First-principles data

When a Si dangling bond (backed by two O and one Si) near the interface of SiO2 on Si(110) (1.4 Å into the amorphous SiO2 from interface 1, total charge 0, reaction: Si-H + HCl → Si-Cl + H2) is calculated with hybrid DFT (HSE06) (remark: one path at one site in one model; not checked against measurements), the reactant-state energy measured from the neutral passivated site and a gas-phase HCl molecule at infinite separation is 0.53 eV, the E(TS) w.r.t. isolated passivated site (q = 0) + gas-phase HCl is 1.86 eV and the asymptotic reaction energy (separated reactants to separated products) is -0.22 eV.